formula, case, functional, d(H–H) at the TS (bond formed) [Å], "transition-state interatomic distance of the Si–H bond broken in the reaction, smaller of two values [Å]", "transition-state interatomic distance of the Si–H bond broken in the reaction, larger of two values [Å]", lower bound on the TS imaginary frequency [cm⁻¹]
"H-covered Si(001)-2×1, with one Ge atom in the nearest like top site that isn't bonded to the site", "reaction H* + H* → H2(g) (recombinative desorption) at neighbouring atoms of two dimers in one row (Si-H and Si-H), surface supercell of 2.36 nm²", r2SCAN+rVV10, 0.80, 2.26, 2.28, 348